{"compound": "Hg2InAlCl4", "space_group": "Cm", "method": "AM05", "remark": "doubtful: it includes the strain energy of another functional's geometry", "enthalpy of formation [eV atom⁻¹]": -0.91}